Ga23Ge2As12P11 (P3m1, no. 156) by HSE06 hybrid DFT -> calculated fundamental gap including spin–orbit effects 0.38 eV, density 4.74 g/cm^3, energy relative to competing phases 39 meV per atom
Ba24In15SbP32 (P1, no. 1) by HSEsol -> calculated fundamental gap including spin–orbit effects 1.29 eV, density 4.81 g/cm^3
PbIn15Te8S16 (Cm, no. 8) by HSEsol -> calculated fundamental gap including spin–orbit effects 1.42 eV, density 4.53 g/cm^3, energy relative to competing phases 57 meV per atom
Mg8PdCd7Si16P32 (P-4, no. 81) by r2SCANh -> calculated fundamental gap including spin–orbit effects 1.06 eV, density 3.16 g/cm^3, energy relative to competing phases 18 meV per atom
Al39HfN40 (Cm, no. 8) by HSE06 hybrid DFT -> calculated fundamental gap including spin–orbit effects 1.21 eV
Mg23Sb2Se15S8 (P1, no. 1) by HSEsol -> calculated fundamental gap including spin–orbit effects 1.54 eV, density 3.08 g/cm^3, energy relative to competing phases 135 meV per atom
Zn7BeTeSe7 (R3m) by HSE06 hybrid DFT -> calculated fundamental gap including spin–orbit effects 2.11 eV
CuSc5Hf2Ta8O32 (C2) by HSE06 hybrid DFT -> calculated fundamental gap including spin–orbit effects 2.76 eV, density 7.69 g/cm^3, energy relative to competing phases 19 meV per atom
Dy15Mg2I16Cl31 (P1, no. 1) by HSE06 hybrid DFT (remark: 4f levels left out) -> calculated fundamental gap including spin–orbit effects 2.57 eV
PbLa3Mo6O24 (P1, no. 1) by r2SCANh -> calculated fundamental gap including spin–orbit effects 1.98 eV, density 5.20 g/cm^3
Li8Hf3TiN8 (P-1, no. 2) by HSE06 hybrid DFT -> calculated fundamental gap including spin–orbit effects 2.65 eV
TlAg31O16N16S8 (P1) by r2SCANh -> calculated fundamental gap including spin–orbit effects 1.73 eV, density 6.54 g/cm^3, energy relative to competing phases 410 meV per atom
PbTiGe4O12 (P-31m, no. 162) by HSE06 hybrid DFT -> calculated fundamental gap including spin–orbit effects 2.89 eV
Ag15BiAl16Te8S24 (P1, no. 1) by r2SCANh -> calculated fundamental gap including spin–orbit effects 1.82 eV, density 4.46 g/cm^3, energy relative to competing phases 66 meV per atom
Na2Si25C24H15I (P1, no. 1) by HSE06 hybrid DFT -> calculated fundamental gap including spin–orbit effects 3.71 eV
TlLa11Nb4O28 (P1) by HSE06 hybrid DFT -> calculated fundamental gap including spin–orbit effects 3.65 eV, density 6.39 g/cm^3, energy relative to competing phases 20 meV per atom